Formula	Symmetry	experiment	Theory	Remark	Calculated band gap [eV]
cubic ZrPt	Pm-3m, cubic	ZrPt (Cmcm): band gap = 0 eV (a metal, no gap)	r²SCAN	-	0.00
NbBO4	I41/a	-	GGA-PBE	-	2.55
Al7CrO10(OH)4	P1	-	r²SCAN+U	-	3.97
orthorhombic Ra2BaTiS5	Fmmm, orthorhombic	-	HSE	-	2.34
monoclinic cobalt diarsenide	-	band gap = 0.35 eV (thermal gap, approximate)	r²SCAN	-	0.00
monoclinic Cu2HgGeS4	Pc, monoclinic	Cu2HgGeS4 (high-temperature orthorhombic, Pmn21): band gap = 1.6 eV	HSE	-	1.24
monoclinic BaBe(PO4)F	Cc, monoclinic	-	r²SCAN	-	7.06
rhombohedral LiV2F6	R3, rhombohedral	-	r²SCAN	-	0.00
monoclinic Si3ON3F	Pm, monoclinic	-	r²SCAN	-	5.51
monoclinic SrZnSiO4	Cc, monoclinic	-	GGA-PBE	-	3.50
trigonal BaPb2Cl6	P-3m1, trigonal	-	HSE	-	4.93
orthorhombic PtZnGa	Pnma, orthorhombic	-	r²SCAN	-	0.00
orthorhombic NaEuSnBi	Amm2, orthorhombic	-	r²SCAN	-	0.00
monoclinic ruthenium tetroxide (RuO4)	C2/c, monoclinic	-	HSE	-	3.67
orthorhombic BaErCuSe3	Cmcm, orthorhombic	-	HSEsol	4f levels left out	1.64
orthorhombic KHgTaTe4	I222, orthorhombic	-	HSE	-	1.99
monoclinic magnesium tetraphosphide (MgP4)	C2/c, monoclinic	-	HSE	-	1.63
trigonal chromium selenide bromide (CrSeBr)	P3m1, trigonal	-	GGA-PBE	-	1.34
tetragonal Li2BeCl4	I-42m, tetragonal	-	DD-r²SCANH	-	9.87
orthorhombic RaNi2P4	Immm, orthorhombic	-	HSE	-	0.00
tetragonal Cs2HgPb	I-42m, tetragonal	-	HSE	-	0.00
tetragonal lutetium tellurate (Lu2TeO6)	P42/mnm, tetragonal	-	HSE	-	4.70
AlAsO3	Pnma	-	HSE	-	4.85
TlAgPb2F6	P3m1	-	r²SCAN	-	3.38